DFT results

DFT-PBEsol predicts that the zinc impurity atom on the (110) facet of molybdenum (Mo) (space group Im3̄m, no. 229) (unreconstructed vicinal (5 4 1̄) surface, steps along [11̄1], terrace width 11.5 Å, one Zn per 8.1 Å of step length, relative to Zn substituting for a surface-layer Mo atom at the terrace center) (remark: not checked against measurements) has a site energy for substitution of a step-edge Mo atom of -0.27 eV, a site energy for substitution of a top-layer Mo atom at the foot of the step of 0.72 eV, an energy of the adatom site at the step, with the extra Mo atom at its bulk chemical potential of -0.20 eV and a terrace adatom site energy E_site (bulk reference for the extra host Mo atom) of 0.45 eV.

r2SCAN (VASP) predicts that substitutional N on the Si site at the (111) extrinsic stacking fault in elemental silicon (Si) (space group Fd3̄m, no. 227) (charge state 0, carrier included as in heavily doped material, relative to the bulk site) (remark: not checked against measurements) has a site energy ΔE in a cubic (ABC) stacking environment, 1.2 Å from the central plane of the planar defect of -0.048 eV, a relative energy of the site with local hexagonal stacking at a distance of 2.0 Å from the middle of the fault of 0.015 eV, a relative energy of the site with local hexagonal stacking at a distance of 4.3 Å from the middle of the fault of 0.022 eV, a site energy ΔE in a cubic (ABC) stacking environment, 5.1 Å from the central plane of the planar defect of -0.061 eV and a site energy ΔE in a cubic (ABC) stacking environment, 13.8 Å from the central plane of the planar defect of 0.000 eV.

r2SCAN (VASP) gives Pb on Au's site at the coherent twin boundary on (111) in Au (space group Fm-3m) (relative to its site in the bulk) (remark: not checked against measurements) a relative energy of the site with local hexagonal stacking at a distance of 0.0 Å from the middle of the fault of -0.062 eV, a site energy ΔE in a cubic (ABC) stacking environment, 2.4 Å from the central plane of the planar defect of -0.036 eV and a site energy ΔE in a cubic (ABC) stacking environment, 4.8 Å from the central plane of the planar defect of -0.003 eV.